At the r2SCAN+rVV10//rev-vdW-DF2 level, CNH* dissociation into NH* and C* on the Si-terminated Mo$_{5}$Si$_{3}$(110) surface (remark: not checked against measurements) shows a reaction energy (each species adsorbed separately) of -0.68 eV.

According to LAK on r2SCAN geometries, a Ga atom (bonded to 4 O; 2.64 Å from the defect) at interstitial H (charge -1; as H on metal; nearest metals Ga at 1.6 Å, Ga at 2.6 Å, In at 2.7 Å, Zn at 2.9 Å and Ga at 3.0 Å) in InGaZnO$_{4}$ in the amorphous phase (remark: such values missed their lab check; a learned potential made the glass; usually not the lowest form at this charge; the sign means little, as η is near 1) has a quadrupole coupling C_Q of ⁷¹Ga of -18.7 MHz.

At the r2SCAN + T-matrix and Boltzmann transport level, interstitial H in zinc-blende GeSi in F-43m (ordered model, charge +1, no free-carrier scattering, 1e20 defects/cm³, 300 K, relaxation-time approximation) (remark: this method missed its lab check on dopants that give free carriers; the real, disordered material conducts heat much less well; rough, as an atom is too loosely held to be harmonic) shows a phonon frequency (below which 50% of the heat is carried) of 1.8 THz and a phonon mean free path (below which 50% of the heat is carried) of 1000 nm.

According to HISS, Ge on N's site in beta-Si3N4 in P63/m (on the N site with 3 Si neighbours at a mean 1.73 Å, net spin 0 μB at charge +3 and 1 μB at charge +2, in a metastable form at charge +3) (remark: a lower electronic state was found; one charge is never the lowest (negative U); such values missed their lab check) has a vertical emission energy if radiative (electron capture at charge +3) of 4.14 eV and a vertical photoionization energy (hole release from charge +3) of 2.48 eV.

According to r2SCAN, one impact of a neutral 50 eV Ar atom on H-terminated Si(100)-(2×1) (one H per dimer atom) (incident along the normal, on a line that passes 1.92 Å from Si 1.2 Å below the top and 0.14 Å from Si 2.5 Å below the top, slab at 0 K, at the moment of the greatest force on the projectile) (remark: not checked against measurements; one trajectory, not a mean) has a potential energy (relative to the slab at rest and the projectile far away) of 24.43 eV.

According to HSE06 ΔSCF on r2SCAN+rVV10 geometries, a C atom (bonded to H and 2 C; C-C 1.39 Å) of intact adsorbed pyridine on bare, unpassivated (10$\bar{1}$0) AlN (areal coverage of 1.08 per square nanometer) (remark: not checked against measurements; less sure, as electrons probably drifted into a level that the hole pulls down) has a core-level C 1s binding-energy shift (relative to C bonded to H and 2 C in gaseous pyridine, 1.39 and 1.39 Å from its heavy neighbours) of 0.05 eV.

At the DD-RSH-CAM level, a silver interstitial defect in α-quartz SiO$_{2}$ (remark: a lower state may be missing; this method missed its lab check) shows a lowest stable charge of -1 e.

According to RPBE//r2SCAN+rVV10, the reaction Ga(hfac)2* + F* + Hhfac(g) → Ga(hfac)3* + HF(g) at the added Ga atom (originally bonded to 6 F) on GaF3(01-12) with one added GaF3 unit (2.01 nm² cell) (remark: not checked against measurements; a state may be metastable) has a reaction energy of the ligand's uptake of 2.11 eV.

According to transition-state theory on RPBE//r2SCAN+rVV10, the etch step (*Ge)2(*GeH)GeF + HCl(g) → (*Ge)(*GeH)GeClF + *GeH (HCl breaking the Ge-Ge back bond) on Ge(100)-(2×1), with one H on each dimer atom (1.28 nm² cell) (remark: r2SCAN+rVV10 missed its lab check on barriers) has a log10 of the rate of crossing the barrier in s⁻¹ (from the gas at 1 Torr, per free site, 25 °C) of -25.7, a log10 of the rate of crossing the barrier in s⁻¹ (from the gas at 1 Torr, per free site, 250 °C) of -13.3 and a log10 of the rate of crossing the barrier in s⁻¹ (from the gas at 1 Torr, per free site, 600 °C) of -6.6.

According to r2SCAN+rVV10, the reaction [C4H9S]* + Ru(EtCp)2 → EtCp* + [C4H9S]Ru(EtCp) (Ru(EtCp)2 = bis(ethylcyclopentadienyl)ruthenium) at a full inhibitor layer of butanethiol (bound by BuSH → C4H9S* + ½ H2; 5.7 per nm²) on bare Ru(0001) slab (1.57 nm² periodic slab model) (remark: not checked against measurements; from a constrained structure, not a true saddle) has a transition-state energy (relative to the separated reactants) of 7.88 eV and an activation barrier (from the adsorbed state) of 8.46 eV.

At the B2GP-PLYP-D3(BJ)//ωB97X-D3(BJ) level, the gas-phase EI fragmentation pathway Y(SiH$_{3}$)Cl$_{2}$ + e⁻ → [YCl$_{2}$]⁺ + SiH$_{3}$ + 2e⁻ (remark: not checked against measurements) shows a thermochemical threshold energy at 0 K of 9.01 eV.

At the r2SCAN on r2SCAN+rVV10 geometries level, a free-standing (111) film of 2 cation layers cut from monoclinic (P21/c) Hf0.5Zr0.5O2 (Hf and Zr in alternate planes, bare) (remark: not checked against measurements) shows a surface energy (mean of both faces) of 1.38 J/m2, an energy relative to the bulk monoclinic (P21/c) phase of 1055.9 meV per cation and a magnitude of the difference between its faces' vacuum levels of 0.02 eV.

At the r2SCAN-D4//PBE0-D3(BJ) level, the gas-phase reaction BMe2(NEt2) → BHMe2 + EtN=CHMe (remark: not checked against measurements) shows an activation enthalpy at 298 K (one step) of 220.3 kJ/mol.

According to optB88-vdW//rev-vdW-DF2, HCOOH on the (111) surface of rhodium (remark: the same calculation in rev-vdW-DF2 missed its lab check on binding energies; some starts fell apart, so it may be short-lived) has a harmonic free energy of adsorption at 10 Pa (200 °C) of 0.42 eV, a harmonic free energy of adsorption at 10 Pa (300 °C) of 0.67 eV and a harmonic free energy of adsorption at 10 Pa (400 °C) of 0.91 eV.

At the r2SCAN level, Sc-doped wurtzite AlN (16.7% of cations replaced), dopants in full columns along [0001] (fully relaxed Al$_{40}$Sc$_{8}$N$_{48}$ supercell) (remark: the same calculation in r2SCAN+rVV10 missed its lab check) shows an optical permittivity perpendicular to c of 4.59 and an optical permittivity along c of 4.77.

At the RPBE//r2SCAN+rVV10 level, the reaction Mg* + DME(g) → Mg(DME)* (DME = 1,2-dimethoxyethane) at a top Mg atom (originally bonded to 5 Cl) on MgCl$_{2}$ (10$\bar{1}$4) (in-plane supercell area: 1.56 nm2) (remark: not checked against measurements) shows a reaction energy of the ligand's uptake of -0.22 eV.

At the PBEsol ΔSCF on r2SCAN+rVV10 geometries level, a surface O atom (bonded to 2 Al, and to Si of the adsorbate; 0.3 Å above the adsorbate-free surface's top heavy atom) beside intact adsorbed SiF4 on clean α-Al$_{2}$O$_{3}$(0001) slab (areal coverage of 0.73 per square nanometer) (remark: its lab check passed, but had no case like this; partly dissociated, with a bond stretched by over 18%; a bond of the surface opens) shows a core-level O 1s binding energy (from the vacuum level of the adsorbate-free surface, calibrated to one measured line) of 537.66 eV and a core-level O 1s binding-energy shift (relative to the substrate's own line) of 2.19 eV.

At the PBEsol (partly with r2SCAN force constants) + T-matrix and Boltzmann transport level, substitutional yttrium on the gallium site in zinc-blende GaP in F$\bar{4}$3m (electrically neutral, 1x10^20 defects/cc) (remark: the same calculation in r2SCAN missed its lab check; from a small supercell, whose images affect the defect strongly) shows a mean phonon-defect scattering rate (0.5 THz) of 0.085 ns⁻¹, a mean phonon-defect scattering rate (1 THz) of 2.1 ns⁻¹, a mean phonon-defect scattering rate (1.5 THz) of 83 ns⁻¹, a mean phonon-defect scattering rate (2 THz) of 92 ns⁻¹ and a mean phonon-defect scattering rate (3 THz) of 63 ns⁻¹.

At the RPBE ΔSCF on r2SCAN+rVV10 geometries level, an N atom (bonded to 2 C and Si, and to Ta of the surface; one of 2 alike) of intact adsorbed SiMe2(NMe2)2 on bare cubic TaN(100), distorted (coverage 0.65 per nm²) (remark: its lab check passed, but had no case like this; the thin slab distorts; the surface is metastable, as it has a lower form; partly dissociated, with a bond stretched by over 18%; the slab is probably too thin, so it may be 0.4 eV off; the hole is probably overscreened in this small cell) shows a core-level N 1s binding energy (from the Fermi level, calibrated to one measured line) of 399.34 eV and a core-level N 1s binding-energy shift (relative to the substrate's own line) of 0.89 eV.

At the transition-state theory on r2SCAN+rVV10 level, the reaction Si-C + NH3 → Si-NH2 + H-C of one molecule with one Si-C bond in hydrogenated amorphous silicon carbide (SiC:H) with 42% H (modelled as Si40C44H60) (at one 1.91 Å bond picked as typical, with the attacked Si bonded to 4 C, and the leaving C to 1 H and 3 Si at angles of 107°, 111° and 115° to the bond) (remark: not checked against measurements; the glass is a bond-switching model; no tunnelling or back reaction) shows a log10 of the prefactor in s⁻¹ (including the zero-point term, 25 °C) of 15.3, a log10 of the rate constant in s⁻¹ (once the molecule is beside the bond, 400 °C) of -0.6, a log10 of the rate per bond in s⁻¹ (in equilibrium with the gas at 1 bar, 400 °C) of -24.1, a log10 of the prefactor in s⁻¹ (including the zero-point term, 400 °C) of 14.0, a log10 of the rate constant in s⁻¹ (once the molecule is beside the bond, 900 °C) of 5.2 and a log10 of the rate per bond in s⁻¹ (in equilibrium with the gas at 1 bar, 900 °C) of -11.7.

According to PBEsol, rutile TiO$_{2}$ with 1 O replaced by N and 1 interstitial hydrogen in a supercell of 8 formula units (stress-free monoclinic cell (Cm), most stable ordering examined, axes of the rutile prototype with a ≤ b, constant-strain values for one domain at 0 K) (remark: the same calculation in r2SCAN+rVV10 missed its lab check; a very soft mode makes the permittivity uncertain along one axis; the cell is polar, so this may be a frozen ferroelectric's response; its symmetry isn't settled; undoped rutile TiO2 comes out much too soft) has a lowest principal static permittivity of 101, a middle principal static permittivity of 165 and a lower bound on the highest principal static permittivity of 350.

At the harmonic transition-state theory on RPBE//rev-vdW-DF2 level, the reaction Co(tmeda)Cl2* → Co(tmeda)Cl* + Cl* on Co/Si-terminated CoSi(100) (tmeda: tetramethylethylenediamine) shows a log10 of the forward rate constant in s⁻¹ (200 °C) of 11.3, a log10 of the forward rate constant in s⁻¹ (300 °C) of 11.6, a log10 of the forward rate constant in s⁻¹ (400 °C) of 11.7, a log10 of the backward rate constant in s⁻¹ (300 °C, per site at unit coverages) of 11.9 and a log10 of the reaction probability per collision from the gas (300 °C) of -0.3.

According to CCSD(T)//ωB97X-D3(BJ), gaseous Ir(NH2) (name: amidoiridium) (remark: not checked against measurements) has an adiabatic ionization energy of 8.13 eV, an adiabatic electron affinity of 1.10 eV and an anion vertical detachment energy of 1.23 eV.

According to r2SCAN+rVV10//rev-vdW-DF2, AlH(N(CH$_{3}$)$_{2}$)* → AlH* + N(CH$_{3}$)$_{2}$* on the Al-terminated Al$_{3}$Ti(110) surface (remark: this method puts whole depositions too far uphill) has a reaction energy (each species adsorbed separately) of 0.30 eV.

According to B3LYP-D4/C-PCM, the second transition state in the aqueous cleavage of the Al-N bond of Al(OH)2(H2O)-NHAl(OH)2(H2O) (a cluster model of AlN) by NH2OH (by its O) (3 further explicit waters, etchant at 1 mol/L, a path on which the metal first binds the new group; at this point: Al-N breaks) has a Al-N distance (bond to the leaving group) of 2.909 Å and a magnitude of the imaginary frequency of 119 cm-1.

According to RPBE on rescaled r2SCAN geometries, one carbon atom introduced into the amorphous Ta$_{2}$N structure (in one cell, at the highest saddle of the easiest endless path, with nearby atoms Ta 2.01, Ta 2.02, Ta 2.21, Ta 2.25, Ta 2.51 Å away, without zero-point energy) (remark: not checked against measurements; for H in metallic glasses such barriers are mostly above the measured ones; a learned potential made the glass) has an activation energy of permeation (per atom, from diamond) of 0.85 eV and an activation energy of diffusion of 2.41 eV.

At the PBEsol level, Rh(111)/Ru(0001) (coherent interface, interfacial solute: B) (0.75 nm² of interface per solute atom, supercell with 1:1 surface cells, rotation angle 0°, in-plane strains in Ru of -0.6% and -0.6%) (remark: the same calculation in r2SCAN missed its lab check; an idealized interface, with no sites tried inside the Ru; the conductor would break within itself first) shows a Rice-Wang change in the work of separation per solute atom (negative if embrittling) (solute on the Ru fracture surface) of 0.17 eV.

According to HSE06+rVV10 on r2SCAN+rVV10 geometries, one iridium atom on free-standing monolayer 1H-MoS$_{2}$ with a vacancy of one molybdenum and three of its sulfur neighbours (cut from the upper face) (remark: the same calculation in r2SCAN+rVV10 missed its lab check) has a binding energy (at its deepest site, against the free atom, positive if bound) of 7.94 eV and an energy relative to an adatom on the pristine sheet (at its deepest site) of -4.91 eV.

According to rev-vdW-DF2, Mo in place of one Co atom 1.9 Å below the ferromagnetic Co(0001) surface (remark: this method missed its lab check on pure metals) has a substitution energy (Mo taken from solid Mo, Co returned to ferromagnetic solid Co) of 0.59 eV and a segregation energy (from the like site 4.0 Å deep, negative if this site is favored) of -0.01 eV.

At the ωB97M-V/C-PCM//B3LYP-D4 level, the aqueous cleavage of the Ti-N bond of Ti(NH2)3-NHTi(NH2)3 (a cluster model of a nitrogen-rich nitride of Ti) by water (extra explicit H2O: 3, medium: pure water, reaction: hydrolysis) (remark: this method missed its lab check; the metal has fewer neighbors than in many solids, so may react far more easily than its film; the metal may hold too few waters; ωB97M-V's barriers on metals are below measured ones; forms with a further bridge, which can be much lower, were left out) shows a Gibbs energy barrier at 25 °C (largest rise from the reactants or any minimum reached first) of 35.4 kJ/mol and a log10 of the Eyring rate per bond in s⁻¹ (25 °C, in pure water) of 6.6.

According to BEEF-vdW on rescaled rev-vdW-DF2 geometries, a substitutional Br atom in the top layer of Ti(0001) (bromine relaxes away from the ideal site) (remark: the same calculation in rev-vdW-DF2 missed its lab check on pure metals; magnetic, but relaxed without spin; metastable, as the impurity lies lower away from the site) has a substitution energy (Br taken from gaseous HBr minus ½ H2, Ti returned to solid Ti) of -2.01 eV and a segregation energy (from the like site 4.5 Å deep, negative if this site is favored) of -3.10 eV.

At the DD-PBE0 on HSE06 geometries level, Cu on Ga's site in β-Ga2O3 in C2/m (charge +1, spin 3/2, on the Ga site with 6 O at a mean 2.00 Å, about Cs symmetry) shows a net spin on all the Cu atoms of 1.09 electrons, a net spin on all the Ga atoms of -0.02 electrons and a net spin on all the O atoms of 1.93 electrons.